Simulation summary

With PBEsol, we obtain for the (11-20) surface of AsP in R3m (16.3 Å film) a surface energy per unit area of 0.76 J m⁻². Calculations on an InGaZnO$_4$(11$\bar{2}$0) slab in R3m (6.6 Å film) with PBE (remark: doubtful: it includes the strain energy of another functional's geometry) yield a surface energy per unit area of 1.03 J m⁻². Calculations on a CdTe(110) slab (7.0 Å film) with MACE-MPA-0+D3(BJ) (machine-learned potential) yield a surface energy per unit area of 0.34 J m⁻². With LDA, we obtain for ordered Zn$_{0.25}$Cd$_{0.75}$Te in P$\bar{4}$3m (remark: doubtful) an ε$_∞$ (isotropic average) of 9.685 and an orientationally averaged refractive index in the long-wavelength limit of 3.112. With PBE, we obtain for ordered Al$_{0.5}$In$_{0.5}$N in Cm an ε$_∞$ (isotropic average) of 6.160 and an orientationally averaged refractive index in the long-wavelength limit of 2.482. With PBEsol, we obtain for a Si(110) slab in C2/m (13.9 Å film, hydrogen-capped) a distance between the slab's top and bottom atomic planes, not counting H of 13.27 Å and a smallest separation between two non-hydrogen atoms of 2.318 Å. Experiment gives SnO (P4/nmm) an electron affinity of 3.8 eV (printed film about 4 nm thick, UPS). With LDA, we obtain for a sheet of α-SnO in P4/nmm (2 layers) a conduction band minimum below the vacuum level of 3.52 eV. Calculations on CdZnTe2 in Cm with HSE06@PBE yield a calculated direct gap E$_g$,dir of 1.620 eV. With PBEsol, we obtain for ordered Mg$_{0.125}$Cd$_{0.125}$Zn$_{0.75}$O in Cm a conduction-band effective mass of 0.14 mₑ. Calculations on PbZr3O4F6 in Fm-3m with SevenNet-0 (machine-learned potential) yield a cell volume per atom of 12.2 Å^3/atom. With MACE-MPA-0 (machine-learned potential), we obtain for MgZn3O4 in Pm-3m a mixing energy relative to MgO and ZnO in the Fm$\bar{3}$m structure of -5.982 meV atom⁻¹. With rev-vdW-DF2, we obtain for Ge2C3 in R3m an electronic DOS in a window of about ±0.2 eV centered on the Fermi energy of 0.130 states/eV per atom. Calculations on a P-on-Se substitution in ordered Mg$_{0.5}$Zn$_{0.5}$S$_{0.75}$Se$_{0.25}$ in P3m1 (1 in 4) with r2SCAN (remark: doubtful: the moment doesn't fit the electron count, so bands are partly filled on this k-mesh) yield a net spin magnetisation per cell of 0.556 μ_B and a largest atomic spin magnetic moment of 0.134 μ_B. With PET-MAD-S 1.6 (machine-learned potential), we obtain for Bi substituting for Se in PdSe2 in Pa-3 (1 in 16) (remark: doubtful: it includes the strain energy of another functional's geometry) a substitution energy E$_{sub}$ of -0.13 eV. With r2SCAN, we obtain for CsGaS$_2$-mC16 in C2/c a harmonic mean of the directional hole effective masses of 2.172 mₑ, a Voigt–Reuss–Hill shear modulus of 8.16 GPa, a Hill Young's modulus E$_H$ of 21.03 GPa, a ν (Hill average) of 0.288, a longitudinal sound speed in the polycrystalline material of 2.789 km/s and a transverse wave speed c$_T$ in a polycrystalline solid of 1.523 km/s. Calculations on TaNbSi in P3m1 with PBE yield a Debye characteristic temperature from elastic data of 257.8 K.